Within r2SCAN+D3(BJ), trigonal As₃P (No. 164) is found to have a volume of 23.8 Å³ per atom.

tetragonal TiCo₃Zn₂ (No. 123) was studied in LDA (remark: doubtful: it includes the strain energy of another functional's geometry), where its formation energy equals -0.30 eV per atom.

Within rMGGAC, monoclinic ordered Rb₀.₅K₀.₅TlIn₂Te₂ (No. 12) is found to have a density of states within about 0.4 eV of the Fermi level of 0.249 states/eV per atom.

Within GGA-PBEsol, Fr2MoAgCl6 (Fm-3m) is found to have a magnetic moment of 0.30 μB per atom.

When MgSe (zinc blende, F-43m) is measured, the band gap is 4.05 eV (300 K). Within HSE, B4 magnesium selenide is found to have a calculated smallest direct gap of 3.663 eV.

trigonal ordered Mg₀.₃₇₅Cd₀.₁₂₅Zn₀.₅S (No. 156) was studied in HSE (remark: doubtful: it includes the strain energy of another functional's geometry), where its formation energy equals -1.13 eV per atom.

Within r2SCAN+D3(BJ), monoclinic ThSe₂Cl₂ (No. 12) (-3% biaxial strain in the (001) plane) is found to have an energy relative to the unstrained cell of 11.75 meV/atom and a mean in-plane stress, positive in tension of -2.192 GPa.

Within LDA, orthorhombic ordered Hg₀.₂₅Mg₀.₅Zn₀.₂₅Se₀.₂₅Te₀.₇₅ (No. 38) is found to have a formation energy of -0.57 eV per atom.

zinc-blende cobalt mononitride (at 6 GPa) was studied in AM05, where its volume equals 9.0 Å³ per atom.

Within HSE, LiSr2CuSb2 (P-6m2) is found to have an electron effective mass of 0.31 electron masses.

Within HISS, tetragonal Sc₂Te (No. 139) (+1.5% biaxial strain in the (001) plane) is found to have a density of states within about 0.2 eV of the Fermi level of 0.809 states/eV per atom, an energy relative to the unstrained cell of 4.775 meV/atom and a mean in-plane stress, positive in tension of 2.135 GPa.

Within r²SCAN, cubic Ba₃InO (No. 221) (+3% biaxial strain in the (001) plane, other dimensions held) (remark: doubtful) is found to have an energy relative to the unstrained cell of 13.24 meV/atom.